First-principles data

Q: What does r2SCAN + T-matrix give for Mn on C's site in 4H-SiC (4H polytype, quasi-cubic (k) C site, charge +2, 3 unpaired electrons, Mn relaxed off the site, like an interstitial beside a vacancy) (remark: not checked against measurements; the defect's scattering is probably a little low; a weak resonance can come from the cell's size; leaves out scattering by the defect's spin or reorientation)?
A: The resonance frequency for phonon scattering is 4.0 THz.